Computed values

1. V adatom on free-standing 1L 1H-WSe2 with one top-face Se atom exchanged for O, adsorption geometry, approach from the underside: r2SCAN+rVV10 (remark: this method missed its lab check) height above the sheet's mid-plane -3.03 Å
2. a-InGaZnO (In:Ga:Zn = 2:3:1), O atom (of a hydroxyl; neighbours Zn at 2.08 Å (which has 5 O), In at 2.23 Å (6 O), In at 2.28 Å (7 O); H at 0.973 Å; 0.97 Å from the defect) at interstitial H (charge +1; as a hydroxyl; nearest metals Zn at 2.5 Å, In at 2.7 Å, Zn at 2.7 Å, In at 2.8 Å and Ga at 3.1 Å): HSE06 ΔSCF on r2SCAN geometries (remark: a learned potential made the glass; includes a lasting rearrangement of the glass; without the cell's charged background, about 0.2 eV higher per unit of positive charge) core-level O 1s binding-energy shift (relative to its element's mean in the defect-free film) 1.00 eV
3. bare (110)-oriented molybdenum surface, surface Mo atom (bonded to 10 Mo, and to Cl of the adsorbate; level with the adsorbate-free surface's top heavy atom; one of 6 alike) beside reacted WOCl4 (split into Cl3OW (on Mo) and Cl (on Mo)), surface coverage 0.89 nm⁻²: r2SCAN+rVV10 (remark: other products may be lower) shortest bond length Mo-Mo 2.61 Å, longest bond length Mo-Mo 3.15 Å, bond length Mo-Cl (to the adsorbate) 2.53 Å
4. dmap (1-dimethylamino-2-propoxide) elimination step Al(dmap)(CH3)* → Al(CH3)* + dmap* on Al-terminated NiAl(100), dmap: 1-dimethylamino-2-propoxide: optB88-vdW//rev-vdW-DF2 (remark: the same calculation in rev-vdW-DF2 missed its lab check; the barrier may be far too high, as the path may not begin at the reactant's lowest pose; DFT didn't follow the whole path) activation barrier from the adsorbed reactant 0.53 eV
5. gas-phase dissociative ionization e⁻ + Pt(CO)2(PMe3) → Pt(CO)2 + PMe3⁺ + 2 e⁻: PBE0-D3(BJ)//ωB97X-D3(BJ) (remark: not checked against measurements) thermochemical threshold energy at 0 K 9.11 eV
6. 4H-SiC, rhenium on the silicon site (ReSi), 4H polytype, charge 0, spin 1/2, on the hexagonal site of Si, about Cs symmetry, nucleus: Si with 4 C at 1.88 to 1.90 Å, 3.1 Å from the atom with the most spin, mean of 2 alike: PBEsol on HSE06 geometries (remark: a mean over unlike nuclei or directions; the isotropic part lacks core polarization) isotropic ²⁹Si hyperfine coupling a -45.9 MHz, axial ²⁹Si hyperfine coupling b (A∥ = a + 2b) -3.89 MHz
7. α-cristobalite SiO2(101) with 4.9 single silanols per nm², P atom (in a molecule with no bond to the surface; bonded to 4 O) of intact adsorbed PO(OMe)3, coverage 0.61 per nm²: PBEsol ΔSCF on r2SCAN+rVV10 geometries (remark: its lab check passed, but had no case like this) core-level P 2p3/2 binding energy (from the vacuum level of the adsorbate-free surface, calibrated to one measured line) 139.89 eV
8. hydroxylated m-HfO2(-111) with 2.3 terminal and 2.3 bridging OH groups per nm², band of the bend of OH bonded to two Hf (the higher in wavenumber of 2 such; 2 modes per cell) at the reacting site before the step O-H* + Si(nPr)Cl3 → O-Si(nPr)Cl2* + HCl, A_cell = 1.3 nm²: DFT-PBEsol (remark: such values missed their lab check in r2SCAN+rVV10) harmonic wavenumber (intensity-weighted mean) 1139 cm-1
9. non-crystalline Ga-Zn oxide of metal composition Ga:Zn = 2:1, Zn atom (bonded to 4 O; 3.84 Å from the defect) at an O vacancy holding one H (charge +1; as H on metal; the missing O was bonded to 2 Ga and 1 Zn; nearest metals Ga at 1.8 Å, Zn at 2.1 Å, Ga at 2.7 Å, Ga at 3.6 Å and Ga at 3.6 Å): DFT-r2SCAN (remark: such values missed their lab check; a learned potential made the glass) quadrupole coupling C_Q of ⁶⁷Zn 27.8 MHz, field-gradient asymmetry η 0.67
10. amorphous In-Zn oxide (In:Zn = 2:1), O atom (bonded to 1 In and 3 Zn; 3.76 Å from the defect) at an O vacancy holding one H (charge +1; as H on metal; the missing O was bonded to 3 In and 1 Zn; nearest metals In at 2.0 Å, Zn at 2.2 Å, In at 2.2 Å, In at 2.7 Å and Zn at 3.3 Å): HSE06 on r2SCAN geometries (remark: such values missed their lab check; a learned potential made the glass; the sign means little, as η is near 1) quadrupole coupling C_Q of ¹⁷O -0.96 MHz
11. β-Si3N4(0001) surface with 6.0 NH2 and 6.0 NH groups per nm², etch step (*N)2(*NH)SiF + HF(g) → (*N)(*NH)SiF2 + *NH (HF breaking the Si-N back bond (to *N)), A = 1.50 nm² per surface cell: r2SCAN+rVV10 zero-point correction to the activation barrier (from the adsorbed state) 0.05 eV, zero-point correction to the transition-state energy (relative to the separated reactants) 0.10 eV, zero-point correction to the adsorption energy before reaction 0.05 eV, zero-point correction to the reaction energy (from the separated reactants to the product) 0.12 eV
12. a-InGaZnO (In:Ga:Zn = 10:1:1), Zn atom (neighbours O at 1.93, 1.93, 1.96 and 2.08 Å; nearest metal In at 2.95 Å; 2.21 Å from the defect) at an O vacancy (charge +2; the missing O was bonded to 3 In and 1 Zn; nearest metals In at 2.0 Å, Zn at 2.2 Å, In at 2.2 Å, In at 2.9 Å and Zn at 3.1 Å): HSE06 ΔSCF on r2SCAN geometries (remark: not checked against measurements; a learned potential made the glass; includes a lasting rearrangement of the glass; without the cell's charged background, about 0.2 eV higher per unit of positive charge) core-level Zn 2p binding-energy shift (relative to its element's mean in the defect-free film) 0.27 eV
13. hydroxylated β-Ga2O3(010) surface with 5.8 terminal and 5.8 bridging OH groups per nm², surface O atom (bonded to 2 H and Ga; donating an H bond to Cl; 0.2 Å below the adsorbate-free surface's top heavy atom) beside reacted HCl (split into Cl (on Ga) and H (on O)), surface coverage 0.73 nm⁻²: HSE06 ΔSCF on r2SCAN+rVV10 geometries (remark: its lab check passed, but had no case like this; other products may be lower) core-level O 1s binding energy (from the vacuum level of the adsorbate-free surface, calibrated to one measured line) 539.49 eV, core-level O 1s binding-energy shift (relative to the substrate's own line) 3.73 eV
14. amorphous In-Ga-Zn oxide (In:Ga:Zn = 2:1:1), O atom (bonded to 3 In and 1 Ga; 2.25 Å from the defect) at an O vacancy (charge +2; the missing O was bonded to 1 In and 2 Ga; nearest metals Ga at 1.7 Å, Ga at 2.2 Å, In at 2.3 Å, Zn at 3.1 Å and In at 3.3 Å): DFT-r2SCAN (remark: such values missed their lab check; a learned potential made the glass; includes a lasting rearrangement of the glass; the sign means little, as η is near 1) quadrupole coupling C_Q of ¹⁷O -2.98 MHz, field-gradient asymmetry η 0.92
15. elementary step SiH3Cl* → SiH3* + Cl* on the Si termination of tetragonal MoSi2(112) at 5.6 nm⁻² I precoverage, lateral cell area: 1.24 nm²: rev-vdW-DF2 (remark: this method missed its lab check on clean surfaces' barriers; the barrier may be too high, as the path starts above the reactants' lowest state; the surface itself rearranges; the layer rearranges into a higher form than its reference, and a lower one may exist; the search may have missed a lower arrangement of the layer; it binds differently on the clean surface) energy of the transition state less that on the clean surface, both relative to the gas 1.24 eV
16. polar o-Hf0.25Zr0.75O2 with 6.25% of the cations replaced by Ga and 1.56% of the O sites left vacant as compensation, fully relaxed Zr23Hf7Ga2O63 supercell, one special quasi-random structure: DFT (LDA) (remark: not checked against measurements) mean optical permittivity 5.35
17. A-type La2O3, interstitial oxygen (O_i), net magnetization 1 μB (q = -1), 0 μB (q = -2): DFT-r2SCAN (remark: one charge is never the lowest (negative U)) mass-weighted displacement ΔQ between the charge states (-1/-2) 3.70 amu^½ Å, largest displacement of an atom between the charge states (-1/-2) 0.19 Å
18. Ge monomer on Ni(111): r2SCAN+rVV10 (remark: not checked against measurements) adsorption energy from the free atom (negative if bound) -4.837 eV
19. galena (PbS), manganese on the lead site (MnPb), using elemental reference phases for the atomic chemical potentials: DFT-HSE06 (remark: a hybrid suits this metal reservoir poorly; not checked against measurements) formation energy with Fermi level in mid gap -1.37 eV, most stable charge with Fermi level in mid gap 0.00 e, formation energy with Fermi level at valence band top (charge 0) -1.37 eV
20. TaN [P-6m2], cleavage fracture on a (10-10) plane decorated with Cl_N substitutional defects, WC-type, Cl at 2.95 atoms/nm² (1 per 4 primitive cells of the plane), neutral cell, cleavage between planes 1.70 Å apart, N outermost on one fracture face and Ta on the other: DFT-r2SCAN (remark: r2SCAN probably overstates the clean faces' magnetism) rigid separation energy (rigidly separated, far apart) 4.493 J/m²
21. gas-phase dissociation CoCp(PF3)⁺ → CoCp⁺ + PF3: ωB97M-V//ωB97X-D3(BJ) (remark: not checked against measurements; a ground state's spin is unsure) dissociation energy at 0 K 1.20 eV
22. reaction Ir(CH2CHCHCH2)Cp(g) + 2/3 O2(g) → Ir(s) + CpH(g) + 5/6 CH2CHCHCH2(g) + 2/3 CO2(g): r2SCAN+rVV10//rev-vdW-DF2 (remark: this method missed its lab check, putting depositions too far uphill) electronic reaction energy -3.19 eV, reaction free energy with each gas at 1 bar (200 °C) -3.95 eV, reaction free energy with each gas at 1 bar (300 °C) -4.10 eV, reaction free energy with each gas at 1 bar (400 °C) -4.25 eV
23. anatase TiO2, yttrium–fluorine defect pair (YTi–FO), charge +1, spin 1/2, about C2v symmetry, nucleus: O with 2 Ti at 2.13 to 2.14 Å and 1 Y at 2.33 Å, with the most spin: DFT-HSE06 (remark: a lower, rearranged state exists) net p spin on the atom (in its PAW sphere) 0.709 electrons
24. hafnon (HfSiO4), hydrogen–aluminum defect pair (H_i–Al_Si), charge -1, spin 1/2, about C1 symmetry, nucleus: Si with 4 O at 1.63 to 1.64 Å, 1.95 Å from the atom with the most spin: DD-PBE0 on HSE06 geometries (remark: this charge is never the stable one) net spin on the atom (in its Voronoi cell) 0.003 electrons
25. (10-10) surface of LaCl3, top La atom (originally bonded to 8 Cl) carrying 3 C2H5 (the surface has 3 Cl fewer), A = 1.96 nm² per surface cell: r2SCAN+rVV10 Bader charge of the La atom 2.01 e, total Bader charge of the ligands -1.66 e, outward displacement of the La atom 0.11 Å, length of the La atom's shortest bond to the surface 2.88 Å, number of the La atom's remaining bonds to the surface 5
26. non-crystalline In-Ga oxide of metal composition In:Ga = 3:1, In atom (neighbours O at 2.12, 2.15, 2.18, 2.26 and 2.34 Å; H at 1.90 Å; nearest metal In at 3.22 Å; 1.9 Å from the defect) at two interstitial H from a split H2 (charge 0; as one H on metal and a hydroxyl; the metals nearest to either H are In at 1.9 Å, In at 2.4 Å, Ga at 2.4 Å, In at 2.5 Å and In at 2.9 Å): LAK on r2SCAN geometries (remark: such values missed their lab check, which had only other elements; a learned potential made the glass) quadrupole coupling C_Q of ¹¹⁵In 105 MHz, field-gradient asymmetry η 0.46
27. the second intermediate in the aqueous cleavage of the Si-N bond of SiF3-NHSi(CH3)3 (a cluster model of SiCN) by HF, 3 further explicit waters, etchant at 1 mol/L, associative path; at this point: adduct: ωB97M-V/SMD//B3LYP-D4 Si-N Wiberg bond order (bond to the leaving group) 0.58, intrinsic atomic orbital charge on the central Si 2.04 e, intrinsic atomic orbital charge on the leaving N -0.96 e
28. dmap (1-dimethylamino-2-propoxide) elimination step Al(dmap)(CH3)2* → Al(CH3)2* + dmap* on Al-terminated Ni2Al3(10-11), dmap: 1-dimethylamino-2-propoxide: rev-vdW-DF2 (remark: the barrier may be too low, as DFT didn't follow the whole path; DFT didn't follow the whole path) Al-N distance in the transition state (breaking bond) 2.95 Å, magnitude of the transition state's imaginary frequency (rigid slab) 80 cm-1, net Bader charge on the adsorbate in the transition state -1.52 e, zero-point correction to the forward barrier -0.04 eV
29. shorted ferroelectric capacitor of (001)-oriented Hf0.5Zr0.5O2 (space group Pca2_1) with NiO2-terminated LaNiO3(001) electrodes, 8 cation planes thick, ordered alloy, cubic perovskite LaNiO3 strained to fit the film, abrupt single-domain model, polarization counted from cubic fluorite: PBEsol in Quantum ESPRESSO on r2SCAN+rVV10 geometries (remark: not checked against measurements; the electrode is strained by up to 6.2%; an electrode reconstructed; a band edge is near the Fermi level in r2SCAN+rVV10, so carriers may spill into the film) out-of-plane electric field in the film (negative if it opposes the polarization) -0.1 MV/cm
30. a-InGaZnO (In:Ga:Zn = 3:1:2), Zn atom (neighbours O at 1.95, 1.96 and 1.96 Å; nearest metal Ga at 2.89 Å; 1.72 Å from the defect) at an O vacancy with one H 3.6 Å away (charge 0; as H on metal; the missing O was bonded to 3 In and 1 Ga; the metals nearest to the vacant site are Zn at 1.7 Å, Ga at 1.8 Å, In at 2.5 Å, Zn at 2.9 Å and Zn at 3.5 Å): LAK on r2SCAN geometries (remark: not checked against measurements; a learned potential made the glass; the isotropic part lacks core polarization; this form is never the stable one in HSE06) isotropic ⁶⁷Zn hyperfine coupling 152 MHz, principal ⁶⁷Zn hyperfine value (smallest in size) 143 MHz, principal ⁶⁷Zn hyperfine value (middle in size) 144 MHz, principal ⁶⁷Zn hyperfine value (largest in size) 170 MHz
31. (110) surface of MgF2, reaction Mg(C2H5)* + F* → Mg vacancy + MgF(C2H5)(g) at a top Mg atom (originally bonded to 5 F), A = 1.58 nm² per surface cell: HSE06-D3(BJ)//r2SCAN+rVV10 (remark: not checked against measurements) desorption energy of the etch product 4.55 eV
32. V2N [P-31m], manganese on the vanadium site (Mn_V), element-rich limits at μ_i = μ_i(pure element) or where a vacancy formation energy reaches zero, other compounds neglected: optB86b-vdW on r2SCAN geometries (remark: not checked against measurements) solution energy (V-rich, Mn from bulk Mn) 1.22 eV, solution energy (N-rich, Mn from bulk Mn) -0.43 eV